Computed values

We ran r2SCAN meta-GGA on Zr3AuC2 (P63/mmc) and found that its mean Bader charge on zirconium atoms is 1.84 e, its mean Bader charge on gold atoms is -1.29 e and its mean Bader charge on carbon atoms is -2.11 e. We ran r2SCAN meta-GGA on Al$_9$Ni$_3$Y$_2$ (C2/c) and found that its partial DOS of Y 4d states at E$_F$ per eV and Y atom is 1.04, its partial DOS of Ni 3d states at E$_F$ per eV and Ni atom is 0.50 and its partial DOS of Al 3p states at E$_F$ per eV and Al atom is 0.20.